Co2 Fe1 Zn1 (space group Fm-3m); r²SCAN; total magnetic moment per atom: 1.39 μ_B/atom
silver tantalate (space group Pnn2); r²SCAN; total magnetic moment per atom: 0.00 μ_B/atom